Calculated properties

Compound & Case & Theory & Remark & Result \\
\hline
Si-O bond-breaking step in wet etching of low-k OSG (modeled by the Si(CH3)(OH)2-OSi(OH)3 cluster) by HF plus H3O⁺ in water & 3 further explicit waters, etchant at 1 mol/L, its parts already together, associative path & r²SCAN-D4/SMD//B3LYP-D4 & this method missed its lab check & Gibbs energy of the reactant complex relative to the separated reactants (25 °C) 9.5 kJ/mol; Gibbs energy of the first transition state relative to the separated reactants (Si-F forms and 2 H transfers, 25 °C) 52.4 kJ/mol; Gibbs energy of the first intermediate relative to the separated reactants (adduct, 25 °C) 24.3 kJ/mol; Gibbs energy of the second transition state relative to the separated reactants (H transfer, 25 °C) 47.1 kJ/mol; Gibbs energy of the second intermediate relative to the separated reactants (adduct, 25 °C) 46.6 kJ/mol; Gibbs energy of the third intermediate relative to the separated reactants (adduct, 25 °C) 41.7 kJ/mol \\
cleavage of the Ga–N bond by HCl in water for the Ga(OH)2(H2O)-NHGa(OH)2(H2O) cluster model of GaN & 3 further explicit waters, etchant at 1 mol/L, its parts already together, a path on which the metal first binds the new group & ωB97M-V/SMD//B3LYP-D4 & this method missed its lab check; includes the metal's uptake of water; the metal may hold too few waters; forms with a further bridge, which can be much lower, were left out & Gibbs energy of the reactant complex relative to the separated reactants (25 °C) -22.5 kJ/mol; Gibbs energy of the intermediate relative to the separated reactants (with the bond whole and a new group other than water on the metal, 25 °C) -53.0 kJ/mol; Gibbs energy of the second transition state relative to the separated reactants (Ga-N breaks, 25 °C) 1.3 kJ/mol; Gibbs energy of the product complex relative to the separated reactants (25 °C) -62.8 kJ/mol \\
Ge–O bond cleavage in GeCl2(OH)-OGeH3 (a cluster model of GeO2) by HF2⁻ in aqueous solution & 3 further explicit waters, etchant at 1 mol/L, associative path & r²SCAN-D4/SMD//B3LYP-D4 & this method missed its lab check & Gibbs energy of the reactant complex relative to the separated reactants (25 °C) 10.9 kJ/mol; Gibbs energy of the first transition state relative to the separated reactants (Ge-F forms, 25 °C) 30.7 kJ/mol; Gibbs energy of the first intermediate relative to the separated reactants (adduct, 25 °C) -9.8 kJ/mol; Gibbs energy of the second transition state relative to the separated reactants (Ge-F forms and 3 H transfers, 25 °C) 13.8 kJ/mol; Gibbs energy of the second intermediate relative to the separated reactants (adduct, 25 °C) -22.5 kJ/mol; Gibbs energy of the third transition state relative to the separated reactants (Ge-O breaks, 25 °C) 7.4 kJ/mol \\
cleavage of the Ge–Si bond by HF in water for the GeH(SiH3)F-SiH3 cluster model of SiGe & 3 further explicit waters, etchant at 1 mol/L, associative path & r²SCAN-D4/SMD//B3LYP-D4 & this method missed its lab check & Gibbs energy of the reactant complex relative to the separated reactants (25 °C) 20.7 kJ/mol; Gibbs energy of the intermediate relative to the separated reactants (adduct, 25 °C) 31.3 kJ/mol; Gibbs energy of the second transition state relative to the separated reactants (Ge-Si breaks and H transfer, 25 °C) 148.0 kJ/mol; Gibbs energy of the product complex relative to the separated reactants (25 °C) -0.6 kJ/mol \\
wet-chemical oxidation of the Ge-Ge bond in a Ge(GeH3)2(OH)-GeH3 cluster representing germanium by aqueous HO2⁻ & 3 further explicit waters, etchant at 1 mol/L, one-step oxidation & LC-ωPBE-D3(BJ)/SMD//B3LYP-D4 & this method missed its lab check & Gibbs energy of the reactant complex relative to the separated reactants (25 °C) 5.0 kJ/mol; Gibbs energy of the transition state relative to the separated reactants (2 Ge-O bonds form, Ge-Ge breaks, O-O breaks and H transfer, 25 °C) 106.0 kJ/mol; Gibbs energy of the product complex relative to the separated reactants (25 °C) -346.5 kJ/mol \\
Si–Cl bond-breaking reaction of SiH(SiH3)2–Cl, a cluster model for Si following halogen-based etching, with OH⁻(aq) & 3 further explicit waters, etchant at 1 mol/L, direct path with no adduct & ωB97M-V/SMD//B3LYP-D4 & this method missed its lab check & Gibbs energy of the reactant complex relative to the separated reactants (25 °C) 36.2 kJ/mol; Gibbs energy of the product complex relative to the separated reactants (25 °C) -79.8 kJ/mol \\
ring opening of Si(OH)2O(SiH2O) (a cluster model for strained SiO2) by HF in water at the Si–O bond of Si(OH)2-O & 3 further explicit waters, etchant at 1 mol/L, associative path & ωB97M-V/C-PCM//B3LYP-D4 & this method missed its lab check & Gibbs energy of the reactant complex relative to the separated reactants (25 °C) 16.6 kJ/mol; Gibbs energy of the first transition state relative to the separated reactants (Si-F forms, 25 °C) 33.8 kJ/mol; Gibbs energy of the intermediate relative to the separated reactants (adduct, 25 °C) -14.2 kJ/mol; Gibbs energy of the product complex relative to the separated reactants (25 °C) -102.1 kJ/mol \\
HF2⁻-induced Si–Si bond breaking in water at a SiH(OH)-Si edge position of the H-passivated Si10 cage mimicking Si(100) & 3 further explicit waters, etchant at 1 mol/L, associative path & r²SCAN-D4/SMD//B3LYP-D4 & this method missed its lab check & Gibbs energy of the reactant complex relative to the separated reactants (25 °C) 12.3 kJ/mol; Gibbs energy of the first transition state relative to the separated reactants (Si-F forms and 2 H transfers, 25 °C) 45.5 kJ/mol; Gibbs energy of the first intermediate relative to the separated reactants (adduct, 25 °C) 31.5 kJ/mol; Gibbs energy of the second intermediate relative to the separated reactants (with the bond broken and a new group on the center, 25 °C) 32.8 kJ/mol; Gibbs energy of the third transition state relative to the separated reactants (H transfer, 25 °C) 34.3 kJ/mol; Gibbs energy of the product complex relative to the separated reactants (25 °C) -74.1 kJ/mol \\
aqueous cleavage of the Si-O bond of SiH-O at a corner of the cage Si4O6, whose other corners bear H (a cluster model of hydrogen silsesquioxane) by F⁻ & 3 further explicit waters, etchant at 1 mol/L, associative path & ωB97M-V/SMD//B3LYP-D4 & this method missed its lab check & Gibbs energy of the reactant complex relative to the separated reactants (25 °C) 43.7 kJ/mol; Gibbs energy of the intermediate relative to the separated reactants (adduct, 25 °C) -3.3 kJ/mol; Gibbs energy of the second transition state relative to the separated reactants (Si-O breaks, 25 °C) 2.4 kJ/mol; Gibbs energy of the product complex relative to the separated reactants (25 °C) -57.5 kJ/mol \\
cleavage of the Si–Ge bond by HF in water for the Si(OH)3-GeH3 cluster model of SiGe & 3 further explicit waters, etchant at 1 mol/L, associative path & ωB97M-V/SMD//B3LYP-D4 & this method missed its lab check & Gibbs energy of the reactant complex relative to the separated reactants (25 °C) 21.0 kJ/mol; Gibbs energy of the first transition state relative to the separated reactants (Si-F forms and 2 H transfers, 25 °C) 53.2 kJ/mol; Gibbs energy of the first intermediate relative to the separated reactants (adduct, 25 °C) 38.4 kJ/mol; Gibbs energy of the second transition state relative to the separated reactants (Si-Ge breaks, 25 °C) 53.5 kJ/mol; Gibbs energy of the second intermediate relative to the separated reactants (with the bond broken and a new group on the center, 25 °C) 31.5 kJ/mol; Gibbs energy of the product complex relative to the separated reactants (25 °C) -95.7 kJ/mol \\
cleavage of the Ge–Sn bond by aqueous F⁻ in the GeF3-SnH3 cluster model of GeSn & 3 further explicit waters, etchant at 1 mol/L, associative path & r²SCAN-D4/SMD//B3LYP-D4 & this method missed its lab check & Gibbs energy of the reactant complex relative to the separated reactants (25 °C) 35.6 kJ/mol; Gibbs energy of the first intermediate relative to the separated reactants (adduct, 25 °C) -6.7 kJ/mol; Gibbs energy of the second transition state relative to the separated reactants (Ge-O forms, 25 °C) 6.4 kJ/mol; Gibbs energy of the second intermediate relative to the separated reactants (adduct, 25 °C) 0.3 kJ/mol; Gibbs energy of the third transition state relative to the separated reactants (Ge-Sn breaks, 25 °C) 86.0 kJ/mol; Gibbs energy of the third intermediate relative to the separated reactants (with the bond broken and a new group on the center, 25 °C) 74.7 kJ/mol \\
cleavage of the Ge–O bond by HF in water for the Ge(OH)3-OGe(OH)3 cluster model of GeO2 & 3 further explicit waters, etchant at 1 mol/L, associative path & PBE0-D3(BJ)/SMD//B3LYP-D4 & this method missed its lab check & Gibbs energy of the reactant complex relative to the separated reactants (25 °C) 3.0 kJ/mol; Gibbs energy of the first transition state relative to the separated reactants (Ge-F forms, 25 °C) 30.7 kJ/mol; Gibbs energy of the first intermediate relative to the separated reactants (adduct, 25 °C) 20.0 kJ/mol; Gibbs energy of the second intermediate relative to the separated reactants (adduct, 25 °C) 12.0 kJ/mol; Gibbs energy of the third transition state relative to the separated reactants (Ge-O breaks, 25 °C) 23.2 kJ/mol; Gibbs energy of the product complex relative to the separated reactants (25 °C) 6.0 kJ/mol \\
wet-chemical Ge-Si bond oxidation in SiGe (Ge(SiH3)(OH)2-SiH3 cluster) by aqueous H2O2 containing HF & 3 further explicit waters, etchant at 1 mol/L, its parts already together, multistep oxidation & r²SCAN-D4/SMD//B3LYP-D4 & this method missed its lab check & Gibbs energy of the reactant complex relative to the separated reactants (25 °C) 7.1 kJ/mol; Gibbs energy of the first transition state relative to the separated reactants (Ge-F forms and 2 H transfers, 25 °C) 29.2 kJ/mol; Gibbs energy of the first intermediate relative to the separated reactants (adduct, 25 °C) 28.2 kJ/mol; Gibbs energy of the second transition state relative to the separated reactants (Si-F forms and Ge-F breaks, 25 °C) 50.7 kJ/mol; Gibbs energy of the second intermediate relative to the separated reactants (with the bond whole, 25 °C) 36.8 kJ/mol; Gibbs energy of the third transition state relative to the separated reactants (Ge-Si breaks and H transfer, 25 °C) 51.0 kJ/mol \\
aqueous reaction Ga(OH)2(H2O)-OSi(OH)3 + F⁻ (Ga–O cleavage, Ga silicate cluster model) & 3 further explicit waters, etchant at 1 mol/L, a path on which the metal first binds the new group & ωB97M-V/C-PCM//B3LYP-D4 & this method missed its lab check; includes the metal's uptake of water; the metal may hold too few waters; forms with a further bridge, which can be much lower, were left out & Gibbs energy of the reactant complex relative to the separated reactants (25 °C) -21.5 kJ/mol; Gibbs energy of the first transition state relative to the separated reactants (Ga-F forms, 25 °C) 3.7 kJ/mol; Gibbs energy of the first intermediate relative to the separated reactants (with the bond whole and a new group other than water on the metal, 25 °C) -50.0 kJ/mol; Gibbs energy of the second transition state relative to the separated reactants (2 H transfers, 25 °C) 3.6 kJ/mol; Gibbs energy of the second intermediate relative to the separated reactants (with the bond whole and a new group other than water on the metal, 25 °C) -27.3 kJ/mol; Gibbs energy of the third transition state relative to the separated reactants (Ga-O breaks, 25 °C) -22.8 kJ/mol \\
splitting of SiF3–CH3 (a cluster mimicking low-k organosilica) at the Si–C bond by F⁻ in water & 3 further explicit waters, etchant at 1 mol/L, associative path & r²SCAN-D4/SMD//B3LYP-D4 & this method missed its lab check & Gibbs energy of the reactant complex relative to the separated reactants (25 °C) 33.3 kJ/mol; Gibbs energy of the first transition state relative to the separated reactants (Si-F forms and Si-O forms, 25 °C) 88.8 kJ/mol; Gibbs energy of the intermediate relative to the separated reactants (adduct, 25 °C) 18.8 kJ/mol; Gibbs energy of the second transition state relative to the separated reactants (Si-C breaks and H transfer, 25 °C) 107.9 kJ/mol; Gibbs energy of the product complex relative to the separated reactants (25 °C) -106.8 kJ/mol \\
the aqueous cleavage of the Si-O bond of Si(OSiH3)F2-OSiH3 (a cluster model of SiO2) by OH⁻ & 3 further explicit waters, etchant at 1 mol/L, associative path & DLPNO-CCSD(T)/CBS//B3LYP-D4 plus ωB97M-V/SMD solvation & this method missed its lab check & Gibbs energy of the reactant complex relative to the separated reactants (25 °C) 37.4 kJ/mol; Gibbs energy of the first transition state relative to the separated reactants (Si-O forms and H transfer, 25 °C) 44.2 kJ/mol; Gibbs energy of the intermediate relative to the separated reactants (adduct, 25 °C) -49.0 kJ/mol; Gibbs energy of the second transition state relative to the separated reactants (Si-O breaks, 25 °C) 17.8 kJ/mol; Gibbs energy of the product complex relative to the separated reactants (25 °C) -38.3 kJ/mol \\
the aqueous cleavage of the Si-O bond of Si(NHSiH3)(OSiH3)(OH)-OSiH3 (a cluster model of silicon oxynitride) by acid hydrolysis with H3O⁺ & 3 further explicit waters, etchant at 1 mol/L, associative path & ωB97M-V/C-PCM//B3LYP-D4 & this method missed its lab check & Gibbs energy of the reactant complex relative to the separated reactants (25 °C) 24.9 kJ/mol; Gibbs energy of the first transition state relative to the separated reactants (Si-O forms, 25 °C) 43.0 kJ/mol; Gibbs energy of the first intermediate relative to the separated reactants (adduct, 25 °C) 31.4 kJ/mol; Gibbs energy of the second intermediate relative to the separated reactants (adduct, 25 °C) 51.0 kJ/mol; Gibbs energy of the third transition state relative to the separated reactants (H transfer, 25 °C) 51.9 kJ/mol; Gibbs energy of the third intermediate relative to the separated reactants (adduct, 25 °C) 41.4 kJ/mol \\
Ge-O bond breaking by acid hydrolysis (H3O⁺, aqueous) in the Ge(OH)3-OGe(OH)3 cluster model of GeO2 & 3 further explicit waters, etchant at 1 mol/L, associative path & LC-ωPBE-D3(BJ)/SMD//B3LYP-D4 & this method missed its lab check; probably too high, as the hydronium must stay beside the bond & Gibbs energy of the reactant complex relative to the separated reactants (25 °C) 32.6 kJ/mol; Gibbs energy of the first intermediate relative to the separated reactants (adduct, 25 °C) 56.7 kJ/mol; Gibbs energy of the second intermediate relative to the separated reactants (adduct, 25 °C) 55.4 kJ/mol; Gibbs energy of the third transition state relative to the separated reactants (H transfer, 25 °C) 58.8 kJ/mol; Gibbs energy of the third intermediate relative to the separated reactants (adduct, 25 °C) 57.4 kJ/mol; Gibbs energy of the fourth transition state relative to the separated reactants (Ge-O breaks, 25 °C) 56.1 kJ/mol \\
Si–Ge oxidation by HO2⁻(aq) in SiGe modeled as the SiH2(GeH3)-GeH3 cluster & 3 further explicit waters, etchant at 1 mol/L, multistep oxidation & ωB97M-V/SMD//B3LYP-D4 & this method missed its lab check & Gibbs energy of the reactant complex relative to the separated reactants (25 °C) 20.2 kJ/mol; Gibbs energy of the first transition state relative to the separated reactants (Si-O forms, 25 °C) 28.6 kJ/mol; Gibbs energy of the intermediate relative to the separated reactants (adduct, 25 °C) 15.9 kJ/mol; Gibbs energy of the second transition state relative to the separated reactants (Ge-O forms, Si-Ge breaks and O-O breaks, 25 °C) 57.0 kJ/mol; Gibbs energy of the product complex relative to the separated reactants (25 °C) -415.1 kJ/mol \\
the aqueous oxidation of the Si-Si bond of Si(GeH3)(SiH3)(OH)-SiH3 (a cluster model of SiGe) by H2O2 & 3 further explicit waters, etchant at 1 mol/L, multistep oxidation & ωB97M-V/C-PCM//B3LYP-D4 & this method missed its lab check & Gibbs energy of the reactant complex relative to the separated reactants (25 °C) 26.2 kJ/mol; Gibbs energy of the intermediate relative to the separated reactants (adduct, 25 °C) 78.2 kJ/mol; Gibbs energy of the second transition state relative to the separated reactants (Si-O forms, Si-Si breaks, O-O breaks and 2 H transfers, 25 °C) 113.5 kJ/mol; Gibbs energy of the product complex relative to the separated reactants (25 °C) -504.3 kJ/mol \\
Si–Ge bond cleavage in SiH(GeH3)2-GeH3 (a cluster model of SiGe) by HF2⁻ in aqueous solution & 3 further explicit waters, etchant at 1 mol/L, associative path & LC-ωPBE-D3(BJ)/SMD//B3LYP-D4 & this method missed its lab check & Gibbs energy of the reactant complex relative to the separated reactants (25 °C) 28.3 kJ/mol; Gibbs energy of the first transition state relative to the separated reactants (Si-F forms and 2 H transfers, 25 °C) 79.5 kJ/mol; Gibbs energy of the first intermediate relative to the separated reactants (adduct, 25 °C) 72.3 kJ/mol; Gibbs energy of the second intermediate relative to the separated reactants (with the bond broken and a new group on the center, 25 °C) 110.6 kJ/mol; Gibbs energy of the third transition state relative to the separated reactants (Si-F forms and H transfer, 25 °C) 116.1 kJ/mol; Gibbs energy of the third intermediate relative to the separated reactants (with the bond broken and a new group on the center, 25 °C) 112.7 kJ/mol \\
aqueous cleavage of the Si-O bond of Si(OSi(OH)3)2F-OSi(OH)3 (a cluster model of SiO2) by HF2⁻ & 3 further explicit waters, etchant at 1 mol/L, associative path & LC-ωPBE-D3(BJ)/SMD//B3LYP-D4 & this method missed its lab check & Gibbs energy of the reactant complex relative to the separated reactants (25 °C) -9.0 kJ/mol; Gibbs energy of the first transition state relative to the separated reactants (Si-F forms and H transfer, 25 °C) 43.1 kJ/mol; Gibbs energy of the first intermediate relative to the separated reactants (adduct, 25 °C) 20.1 kJ/mol; Gibbs energy of the second transition state relative to the separated reactants (H transfer, 25 °C) 28.6 kJ/mol; Gibbs energy of the second intermediate relative to the separated reactants (adduct, 25 °C) 25.9 kJ/mol; Gibbs energy of the third transition state relative to the separated reactants (Si-O breaks, 25 °C) 41.0 kJ/mol \\
aqueous cleavage of the Si-N bond of Si(NH2)-NH at a corner of the cage Si4(NH)6, whose other corners bear H (a cluster model of silicon nitride) by water & 3 further explicit waters, in pure water, associative path & ωB97M-V/SMD//B3LYP-D4 & this method missed its lab check & Gibbs energy of the reactant complex relative to the separated reactants (25 °C) 7.8 kJ/mol; Gibbs energy of the first transition state relative to the separated reactants (Si-O forms and H transfer, 25 °C) 78.0 kJ/mol; Gibbs energy of the intermediate relative to the separated reactants (adduct, 25 °C) 34.9 kJ/mol; Gibbs energy of the second transition state relative to the separated reactants (Si-N breaks, 25 °C) 42.3 kJ/mol; Gibbs energy of the product complex relative to the separated reactants (25 °C) -87.0 kJ/mol \\
the aqueous cleavage of the Zn-O bond of Zn(OH)(H2O)2-OZn(OH)(H2O)2 (a cluster model of an oxide of In, Ga, Zn or Sn, such as IGZO or ITO) by OH⁻ & 3 further explicit waters, etchant at 1 mol/L, hydrolysis & ωB97M-V/C-PCM//B3LYP-D4 & this method missed its lab check; includes the metal's uptake of water; the metal may hold too few waters; forms with a further bridge, which can be much lower, were left out & Gibbs energy of the reactant complex relative to the separated reactants (25 °C) -51.0 kJ/mol; Gibbs energy of the transition state relative to the separated reactants (Zn-O forms and Zn-O breaks, 25 °C) -9.3 kJ/mol; Gibbs energy of the product complex relative to the separated reactants (25 °C) -37.5 kJ/mol \\